DFT results

Task: estimate the r2SCAN result for the 24 In atoms in low-density amorphous structure of InGaZnO4 at 5.24 grams per cubic centimetre (defect-free, quenched sample 4) (remark: such values missed their lab check, which had only other elements; a learned potential made the glass).
Answer: mean size of the quadrupole coupling C_Q of ¹¹⁵In (over all) 221 MHz, mean size of the quadrupole coupling C_Q of ¹¹⁵In (over the 18 bonded to 5 O) 211 MHz and mean size of the quadrupole coupling C_Q of ¹¹⁵In (over the 4 bonded to 6 O) 221 MHz

Task: estimate the HSE06 result for defect complex of Al_In and H near the interface of amorphous HfO2 on amorphous In3GaZn2O8 (1.5 Å into the amorphous In3GaZn2O8 from interface 1) (remark: one site in one model; one charge is only metastable; the passivant doesn't stay bonded at the defect; its depth differs with its charge; this method missed its lab check).
Answer: transition level above valence band of amorphous In3GaZn2O8 (+1/0) 5.70 eV and transition level above valence band of amorphous In3GaZn2O8 (+1/-1) 3.46 eV

Q: What does PBEsol give for the band of the antisymmetric Si-N stretch of NH bonded to two Si (mixed with the bend of SiH bonded to three N; bend of NH bonded to two Si; 9 modes per cell) on β-Si3N4(0001) with 6.0 Si-H and 6.0 NH per nm² (1.5 nm² cell) (remark: not checked against measurements)?
A: The infrared intensity (per cell, field normal to the surface) is 21 km/mol.

Task: estimate the a collision-limit estimate on ωB97M-V//PBE0-D3(BJ) result for the gas-phase reaction SnMe3(OCH2CF3) → SnMe3 + OCH2CF3 (remark: not checked against measurements).
Answer: log10 of an upper bound on the high-pressure rate constant in s⁻¹ (200 °C) -20.7, log10 of an upper bound on the high-pressure rate constant in s⁻¹ (300 °C) -13.6 and log10 of an upper bound on the high-pressure rate constant in s⁻¹ (400 °C) -8.7

Q: What does optB88-vdW//rev-vdW-DF2 give for the reaction Mo((CH3)3CN)Cl* → MoCl* + (CH3)3CN* on Mo(110) (remark: this method puts whole depositions too far uphill)?
A: The reaction energy (each species adsorbed separately) is -0.14 eV.

Q: What does scalar-relativistic PBE0 give for an isolated pair of neutral Xe and Re atoms (lowest electronic state found, head-on collision, by centre-of-mass energy) (remark: not checked against measurements)?
A: The distance of closest approach (at 300 eV) is 1.020 Å, the distance of closest approach (at 1000 eV) is 0.760 Å and the distance of closest approach (at 3000 eV) is 0.559 Å.

Q: What does rev-vdW-DF2//r²SCAN+rVV10 give for the reaction pyridine → C5H4N* + H* (by C-H scission, with the H going to the surface's N) on clean (100) surface of TiN (1.16 nm² cell) (remark: not checked against measurements; its electronic state is in doubt)?
A: The reaction energy (from the separated reactants to the adsorbed products) is 0.01 eV.

Q: What does r²SCAN on HSE06 geometries give for iron in an interstitial position in α-quartz silica (charge +2, spin 2, about C1 symmetry, nucleus: Si with 4 O at 1.58 to 1.67 Å, 2.85 Å from the atom with the most spin, mean of 2 alike) (remark: the isotropic part lacks core polarization)?
A: The isotropic ²⁹Si hyperfine coupling a is -0.45 MHz and the axial ²⁹Si hyperfine coupling b (A∥ = a + 2b) is -0.65 MHz.

Task: estimate the one-shot HSE06 on r²SCAN+rVV10 orbitals and geometries result for an unsupported 3-cation-layer slab model of the brookite TiO2 (111) surface (indexed on a 9.2 × 5.4 × 5.1 Å cell, bare) (remark: not checked against measurements).
Answer: surface energy (mean of both faces) 0.8 J/m²

Task: estimate the harmonic transition-state theory on r²SCAN+rVV10//rev-vdW-DF2 result for the reaction Ru(cymene)(chd)* + O* → Ru(cyclo[C(CH(CH3)2)CHCHC(CH2)CHCH])(chd)* + OH* on Ru(0001) (chd: 1,3-cyclohexadiene, cymene: p-cymene) (remark: the same calculation in rev-vdW-DF2 missed its lab check on barriers).
Answer: log10 of the forward rate constant in s⁻¹ (200 °C, per site at unit coverages) -1.9, log10 of the forward rate constant in s⁻¹ (300 °C, per site at unit coverages) 0.7, log10 of the forward rate constant in s⁻¹ (400 °C, per site at unit coverages) 2.5 and log10 of the backward rate constant in s⁻¹ (300 °C, per site at unit coverages) -20.2

Task: estimate the r2SCAN result for Zr2Au2In (space group P4/mbm) (r2SCAN structure).
Answer: ballistic conductance per area (across the (001) plane) 0.503 ×10¹⁵ S/m², ballistic conductance per area (across the (100) plane) 0.315 ×10¹⁵ S/m², ballistic conductance per area (across the (110) plane) 0.304 ×10¹⁵ S/m², ballistic conductance per area (across the (101) plane) 0.490 ×10¹⁵ S/m² and ballistic conductance per area (across the (111) plane) 0.472 ×10¹⁵ S/m²

Q: What does r²SCAN+rVV10 give for a substrate-free film of 6 cation layers cut parallel to (0001) from a wurtzite-type AlN crystal (P63mc) (2×2 cell, with 3 × (F⁻ added on the positive face and H⁺ added on the negative face) per 33 Å² cell) (remark: not checked against measurements; sensitive to the arrangement of H; the k-mesh can miss a band edge)?
A: The electron affinity (from the bulk band edge, polarization's positive face) is 4.72 eV and the electron affinity (from the bulk band edge, polarization's negative face) is -0.65 eV.

Task: estimate the optB88-vdW//rev-vdW-DF2 result for the surface reaction SiH4* + F* → SiH3* + HF* on the Si-terminated TaSi2(10-12) surface (remark: not checked against measurements).
Answer: reaction energy (each species adsorbed separately) 0.87 eV

Task: estimate the rev-vdW-DF2 result for gaseous Zn(C10H23B2N2)2 (C10H23B2N2 has SMILES CB1[C-](C)B(C)N(C(C)C)N1C(C)C) (from the crystal with space group P-1, 3 formula units per primitive cell, an ordered model of a disordered crystal).
Answer: dipole moment 1.06 D, mean Zn-B bond length 2.430 Å and mean Zn-C bond length 2.014 Å

Q: What does r²SCAN (VASP) give for Tl solute atom at an B lattice site, coherent TB on (111), in boron arsenide (space group F-43m, No. 216) (a rotation twin, charge 0)?
A: The Bader charge of Tl (on the site nearest the fault plane) is 0.2 e, the shortest Tl-As distance (on the site nearest the fault plane) is 2.447 Å, the displacement of Tl off its site (on the site nearest the fault plane) is 0.03 Å, the Bader charge of Tl (far from the fault) is 0.2 e, the shortest Tl-As distance (far from the fault) is 2.443 Å and the displacement of Tl off its site (far from the fault) is 0.01 Å.

Task: estimate the DD-RSH-CAM result for boron in an interstitial position in B-tantalum pentoxide (remark: this charge state isn't settled).
Answer: distance from the B atom to its nearest neighbour, O (charge -1) 1.40 Å

Q: What does scalar-relativistic LDA give for a neutral Si atom interacting with a neutral Ir atom in vacuum (lowest electronic state found, classical scattering by the repulsive part of the potential, by centre-of-mass energy) (remark: not checked against measurements)?
A: The momentum-transfer cross section (at 100 eV) is 3.80 Å², the momentum-transfer cross section (at 300 eV) is 2.43 Å², the momentum-transfer cross section (at 1000 eV) is 1.28 Å² and the momentum-transfer cross section (at 3000 eV) is 0.654 Å².

Q: What does PBEsol + transition-state theory with r²SCAN vibrations give for Si_Hf–V_Hf defect complex in hafnium disilicide (space group Cmcm, No. 63) (remark: the same calculation in r2SCAN missed its lab check on diffusion in compounds; a lower path may exist)?
A: The log10 of the defect's own diffusion coefficient in cm²/s at 300 °C (along c) is -33.7.

Q: What does harmonic transition-state theory on r²SCAN+rVV10//rev-vdW-DF2 give for the reaction Ni(dmap)2* + H* → Ni(dmap)* + Hdmap* on Ni(111) (Hdmap: 1-dimethylamino-2-propanol, dmap: 1-dimethylamino-2-propoxide) (remark: the same calculation in rev-vdW-DF2 missed its lab check on barriers; the saddle is only one stage's, and another may be higher; DFT didn't follow the whole path)?
A: The log10 of the forward rate constant in s⁻¹ (200 °C, per site at unit coverages) is 2.0, the log10 of the forward rate constant in s⁻¹ (300 °C, per site at unit coverages) is 4.1, the log10 of the forward rate constant in s⁻¹ (400 °C, per site at unit coverages) is 5.5 and the log10 of the backward rate constant in s⁻¹ (300 °C, per site at unit coverages) is 9.4.

Q: What does ωB97M-V//ωB97X-D3(BJ) give for the gas-phase dissociative electron attachment e⁻ + Si(SH)3 → Si(SH)2 + SH⁻ (remark: not checked against measurements)?
A: The thermochemical threshold energy at 0 K is -0.45 eV.

Task: estimate the r²SCAN+rVV10 result for a single Ti adatom on bare tetragonal W2N(001), of the β-Mo2N type (remark: this method missed its lab check on barriers; the adatom is metastable, as it's lower once it enters or rearranges the surface; the slab's magnetism may be an artefact; the surface is metastable, as it has a lower form).
Answer: hopping diffusion barrier in the easiest direction 0.973 eV

Q: What does PBEsol on HSE06 geometries give for carbon on the oxygen site neighboring nitrogen on the oxygen site in α-alumina (charge +2, spin 1/2, about C1 symmetry, nucleus: Al with 5 O at 1.84 to 1.99 Å and 1 C at 2.15 Å, 2.15 Å from the atom with the most spin) (remark: the isotropic part lacks core polarization)?
A: The isotropic ²⁷Al hyperfine coupling a is 39.9 MHz and the axial ²⁷Al hyperfine coupling b (A∥ = a + 2b) is 6.36 MHz.

Task: estimate the r2SCAN result for wurtzite GaN with Ca on 16.7% of the cation sites and Si on 16.7% of the cation sites ((0001) film at +2% biaxial strain, one quasi-random Ga32Ca8Si8N48 cell) (remark: not checked against measurements).
Answer: electromechanical coupling kt² 3.4 %

Q: What does detailed balance with unit sticking on rev-vdW-DF2 give for BHCl2 adsorbed on Ir(111) (remark: this method missed its lab check on binding energies; some starts fell apart, so it may be short-lived)?
A: The log10 of the desorption rate constant in s⁻¹ (200 °C) is 4.0, the log10 of the desorption rate constant in s⁻¹ (300 °C) is 6.2 and the log10 of the desorption rate constant in s⁻¹ (400 °C) is 7.8.